Relaxed structures from a DFT study of the reaction H2* → 2 H* on Ir(111) precovered with 1.2 (Cp) per nm²

They can include metastable forms and reference structures, such as a clean host or a free molecule. Learned potentials proposed many of the starting structures, and made any amorphous part.

A slab (C10H10Ir150), relaxed in rev-vdW-DF2 with the first 100 atoms held:
170
Lattice="13.643 0 0 -6.8215 11.8152 0 0 0 27.5" pbc="T T F"
Ir 1.364 0.788 6
Ir 4.093 0.788 6
Ir 6.821 0.788 6
Ir 9.55 0.788 6
Ir 12.279 0.788 6
Ir 0 3.151 6
Ir 2.729 3.151 6
Ir 5.457 3.151 6
Ir 8.186 3.151 6
Ir 10.914 3.151 6
Ir -1.364 5.514 6
Ir 1.364 5.514 6
Ir 4.093 5.514 6
Ir 6.822 5.514 6
Ir 9.55 5.514 6
Ir -2.729 7.877 6
Ir 0 7.877 6
Ir 2.729 7.877 6
Ir 5.457 7.877 6
Ir 8.186 7.877 6
Ir -4.093 10.24 6
Ir -1.364 10.24 6
Ir 1.364 10.24 6
Ir 4.093 10.24 6
Ir 6.822 10.24 6
Ir 0 0 8.228
Ir 2.729 0 8.228
Ir 5.457 0 8.228
Ir 8.186 0 8.228
Ir 10.914 0 8.228
Ir -1.364 2.363 8.228
Ir 1.364 2.363 8.228
Ir 4.093 2.363 8.228
Ir 6.822 2.363 8.228
Ir 9.55 2.363 8.228
Ir -2.729 4.726 8.228
Ir 0 4.726 8.228
Ir 2.729 4.726 8.228
Ir 5.457 4.726 8.228
Ir 8.186 4.726 8.228
Ir -4.093 7.089 8.228
Ir -1.364 7.089 8.228
Ir 1.364 7.089 8.228
Ir 4.093 7.089 8.228
Ir 6.821 7.089 8.228
Ir -5.457 9.452 8.228
Ir -2.729 9.452 8.228
Ir 0 9.452 8.228
Ir 2.729 9.452 8.228
Ir 5.457 9.452 8.228
Ir 0 1.575 10.456
Ir 2.729 1.575 10.456
Ir 5.457 1.575 10.456
Ir 8.186 1.575 10.456
Ir 10.914 1.575 10.456
Ir -1.364 3.938 10.456
Ir 1.364 3.938 10.456
Ir 4.093 3.938 10.456
Ir 6.822 3.938 10.456
Ir 9.55 3.938 10.456
Ir -2.729 6.301 10.456
Ir 0 6.301 10.456
Ir 2.729 6.301 10.456
Ir 5.457 6.301 10.456
Ir 8.186 6.301 10.456
Ir -4.093 8.665 10.456
Ir -1.364 8.665 10.456
Ir 1.364 8.665 10.456
Ir 4.093 8.665 10.456
Ir 6.821 8.665 10.456
Ir -5.457 11.027 10.456
Ir -2.729 11.027 10.456
Ir 0 11.027 10.456
Ir 2.729 11.027 10.456
Ir 5.457 11.027 10.456
Ir 1.364 0.788 12.684
Ir 4.093 0.788 12.684
Ir 6.821 0.788 12.684
Ir 9.55 0.788 12.684
Ir 12.279 0.788 12.684
Ir 0 3.151 12.684
Ir 2.729 3.151 12.684
Ir 5.457 3.151 12.684
Ir 8.186 3.151 12.684
Ir 10.914 3.151 12.684
Ir -1.364 5.514 12.684
Ir 1.364 5.514 12.684
Ir 4.093 5.514 12.684
Ir 6.822 5.514 12.684
Ir 9.55 5.514 12.684
Ir -2.729 7.877 12.684
Ir 0 7.877 12.684
Ir 2.729 7.877 12.684
Ir 5.457 7.877 12.684
Ir 8.186 7.877 12.684
Ir -4.093 10.24 12.684
Ir -1.364 10.24 12.684
Ir 1.364 10.24 12.684
Ir 4.093 10.24 12.684
Ir 6.822 10.24 12.684
Ir 2.718 0 14.907
Ir 5.453 0.008 14.9
Ir 8.188 0.002 14.897
Ir 13.641 0.001 14.919
Ir -1.347 2.349 14.912
Ir 1.356 2.357 14.918
Ir 4.092 2.376 14.912
Ir 6.817 2.381 14.907
Ir 9.551 2.362 14.899
Ir -2.728 4.723 14.897
Ir 0.005 4.719 14.893
Ir 2.745 4.711 14.922
Ir 5.456 4.722 14.92
Ir 8.17 4.716 14.913
Ir -1.363 7.087 14.893
Ir 1.371 7.085 14.896
Ir 4.103 7.081 14.909
Ir 6.815 7.084 14.908
Ir 9.542 7.089 14.898
Ir -5.463 9.461 14.907
Ir -2.734 9.453 14.889
Ir 0.002 9.451 14.892
Ir 2.738 9.45 14.893
Ir 5.458 9.464 14.919
Ir 4.112 11.807 14.912
Ir 5.457 1.53 17.054
Ir 2.742 1.576 17.058
Ir 8.201 1.561 17.07
Ir 10.88 1.594 17.05
Ir 9.569 3.934 17.074
Ir -1.368 3.968 17.075
Ir 1.343 3.96 17.079
Ir -2.722 6.307 17.082
Ir -0.01 6.309 17.078
Ir 2.689 6.326 17.065
Ir 8.224 6.322 17.062
Ir 6.829 8.64 17.062
Ir -4.076 8.658 17.076
Ir -1.363 8.665 17.078
Ir 1.356 8.666 17.078
Ir 4.065 8.662 17.078
Ir -2.715 11.014 17.075
Ir -0.002 11.022 17.08
Ir 2.7 11.015 17.073
Ir 5.456 6.329 17.151
Ir -5.43 11.01 17.157
Ir 0.003 1.605 17.271
Ir 4.067 3.937 17.27
Ir 6.855 3.933 17.267
Ir 5.432 11.006 17.268
C 5.461 5.74 19.2
C -5.953 11.309 19.201
C 0.673 0.974 19.279
C -0.731 1.277 19.313
C 4.728 3.461 19.316
C 6.217 3.468 19.315
C 4.279 4.826 19.279
C 6.65 4.837 19.276
C 6.31 10.737 19.277
C 5.345 11.802 19.313
H 1.442 1.632 19.684
H 6.795 2.651 19.749
H 3.322 5.162 19.68
H 7.607 5.182 19.671
H 6.126 9.74 19.678
H 4.349 11.714 19.748
H -1.153 2.183 19.751
H 4.164 2.637 19.755
H 5.456 6.63 19.84
H -5.179 10.861 19.835
